Calculated properties

## rubidium hexafluorobromate(V) (R-3m, #166)
vdW-DF results
orientationally averaged effective hole mass (harmonic average): 5.504 m_0

## La2Ni2Ga (C2/c, #15), (010)-oriented surface, d_slab = 11.0 Å
r²SCAN+rVV10 results
γ_surf: 1.34 J/m^2

## NiAu2Sb6 (P-31m, #162), neutral Xe interstitial, supercell size: 27 atoms
rev-vdW-DF2 results
DOS within ~0.4 eV of EF: 0.446 states/eV per atom

## Al2GaPAs2 (Imm2, #44), (010)-oriented surface, d_slab = 5.9 Å
r2SCAN results
VBM depth below vacuum: 5.62 eV